Computed values

Within revPBE, Cs2MnH6 (Fm-3m) is found to have an electron effective mass m* of 3.19 mₑ.
Within PBE, MgZn$_2$SiO$_5$ (#129) is found to have an electron effective mass m* of 0.30 mₑ.
LaSc$_2$BiO$_6$ (#25) was studied in PBEsol (remark: doubtful), where its electron effective mass m* equals 1.13 mₑ.
CsRbS$_3$ (#36) was studied in PBEsol, where its electron effective mass m* equals 0.67 mₑ.
PbZnS$_2$ (#160) was studied in r2SCAN, where its electron effective mass m* equals 0.33 mₑ.
In$_2$Ga$_6$P$_6$SbAs (#1) was studied in revTPSS, where its electron effective mass m* equals 0.08 mₑ.
ScGa$_3$Al$_4$N$_8$ (#166) was studied in PBE, where its electron effective mass m* equals 0.30 mₑ.
A 2D sheet of ordered Hf$_{0.5}$Zr$_{0.5}$Se$_2$ (#11) (2 layers thick) was studied in LDA (remark: doubtful: the gap is so narrow that the bands may be inverted), where its electron effective mass m* equals 0.34 mₑ.
A 2D sheet of ordered GeS$_{0.5}$Se$_{0.5}$ (#26) (3 layers thick) was studied in rVV10 (remark: doubtful), where its electron effective mass m* equals 0.35 mₑ.
MgZnSnO$_4$ (#74) was studied in PBE, where its electron effective mass m* equals 0.21 mₑ.
Within RPBE, In$_3$Al$_2$GaP$_3$As$_3$ (#8) is found to have an electron effective mass m* of 0.09 mₑ.
Within PBE, ordered Ge$_{0.25}$Si$_{0.75}$O$_2$ (#5) is found to have an electron effective mass m* of 0.65 mₑ.
Within PBE+D3(BJ), W$_3$S$_4$Se$_2$ (#8) (remark: doubtful) is found to have an electron effective mass m* of 0.52 mₑ.
Within PBEsol, In$_3$Ga$_3$AsP$_5$ (#8) is found to have an electron effective mass m* of 0.06 mₑ.
Within PBEsol, TiSn$_2$Si$_3$O$_{12}$ (#3) is found to have an electron effective mass m* of 0.84 mₑ.
A 2D sheet of ordered SnSe$_{1.25}$S$_{0.75}$ (#8) (3 layers thick) was studied in PBE+D3(BJ) (remark: doubtful), where its electron effective mass m* equals 0.37 mₑ.